Calculated properties

The (101) surface of Zr2N (I41/amd) was studied in r2SCAN+rVV10, where its surface energy per unit area equals 2.54 J m-2.
The (110) surface of MoBe2 (Fd-3m) was studied in DFT-r2SCAN, where its surface energy per unit area equals 3.38 J m-2.
Within DFT-r2SCAN, the (113) surface of TaNi5Be2 (P4/mmm) (no spin) is found to have a surface energy per unit area of 2.42 J m-2.
The (010) surface of ScHf3N (Pmn21) was studied in DFT-r2SCAN, where its surface energy per unit area equals 1.63 J m-2.